Calculated properties

Crystal & Space group & System & Theory & Result \\
\hline
CO2 & Pa-3 & (221) surface & r²SCAN+rVV10 & specific surface energy 0.14 J/m2 \\
LiGeBO$_{3}$ & Cc, no. 9 & - & r²SCAN & ρ$_{calc}$ 3.17 g/cm^3; E$_{hull}$ (compound itself excluded from the hull) 113 meV per atom; cohesive energy E$_{c}$ 5.42 eV per atom \\
LuFe$_{2}$Zn$_{4}$ & I4/mmm, no. 139 & - & r²SCAN & heat of formation -0.17 eV per atom \\
LiAg2VO4 & P21/c & - & r²SCAN & net spin moment 0.00 μB per atom \\
GaHfN & Pm & - & r²SCAN & heat of formation -1.22 eV per atom \\
AuGaSiO$_{5}$ & C2/m, no. 12 & - & r²SCAN+rVV10 & mean atomic volume 11.2 Å3/atom \\
RbBi$_{3}$S$_{5}$ & Pnma, no. 62 & - & r²SCAN+rVV10 & bulk modulus 36 GPa \\
BiMnRhSe$_{4}$ & C2/m, no. 12 & - & r²SCAN+rVV10 & largest atomic magnetic moment 4.27 μ_B; μ_0M_s 0.00 T; energy advantage of parallel spin alignment over the best alternative arrangement -25 meV per magnetic atom \\
AgCuHgSiS4 & I-4 & - & r²SCAN & heat of formation -0.45 eV per atom \\
Cu2RhTiO6 & P-1 & - & r²SCAN & ρ$_{calc}$ 5.92 g/cm^3; cohesive energy E$_{c}$ 5.01 eV per atom; DOS(E$_{F}$) 0.183 per eV per atom \\
La$_{2}$Ge$_{2}$AsN$_{5}$ & P2$_{1}$, no. 4 & no spin & r²SCAN & heat of formation -0.70 eV per atom \\
Cu3(AsO4)2 & P-1 & - & r²SCAN+U & largest atomic magnetic moment 0.74 μ_B; μ_0M_s 0.00 T; energy advantage of parallel spin alignment over the best alternative arrangement -13 meV per magnetic atom \\